Simulation summary

Calculations on a K atom occupying a Sr lattice site in BaSrMgTaO6 [F-43m] (1 in 4) with r2SCAN meta-GGA yield a substitution energy of 4.7 eV.